PET-OMAD-S (machine-learned potential) gives Ge3 S2 Se1 (space group P-3m1, No. 164) a formation energy of -0.26 eV per atom.

PET-MAD-S 1.6 (machine-learned potential) gives a 2D sheet of Hf1 Sn1 Te4 a lowest optical phonon at the zone centre (negative if imaginary) of 39.71 cm⁻¹.